r2SCAN+rVV10 run on hydroxylated wurtzite ZnO(0001) with a bridging OH density of 5.6 × 10¹⁴ cm⁻², I atom (bonded to Si) of intact adsorbed SiH2I2, surface coverage 0.92 nm⁻² (remark: the slab has an unscreened polarization field; at best metastable, as a reacted form is lower; a bond of the surface opens) finished: bond length I-Si = 2.57 Å, height above the adsorbate-free surface's top heavy atom = 1.4 Å